Computed values

r2SCAN+D3(BJ) gives a sheet of HfSn3S4Se4 in Cm (1 layer) an E_form of -0.7 eV per atom.

AM05 predicts that MgAl2Se2S2 in C2 has an E_form of -1.0 eV per atom.

PBEsol gives InAl2Se3 in C2/m (remark: doubtful: it includes the strain energy of another functional's geometry) an E_form of -0.6 eV per atom.

r²SCAN gives FrNa2P in Pmmn an E_form of -0.4 eV per atom.